formula, symmetry, system, theory, remark, E_form [eV]
PdCoSi, P4/nmm, "Si_{Pd}×, 24-atom cell, from the pure elements", DFT (PBEsol), -, 1.12
CdHgZn2Se4, P1, "neutral Cd-on-Hg antisite, 32-atom cell, from the pure elements", r²SCAN+D4, doubtful: it includes the strain energy of another functional's geometry, -1.03
GdAl3C3, P63/mmc, "neutral Al vacancy (3-fold site), 42-atom cell, from the pure elements", HSE06 hybrid DFT, doubtful: it includes the strain energy of another functional's geometry, 6.58
Nb2W3MoC6, Pmm2, "neutral W vacancy (site 3 of 3), 48-atom cell, from the pure elements", N12, doubtful: it includes the strain energy of another functional's geometry, 6.26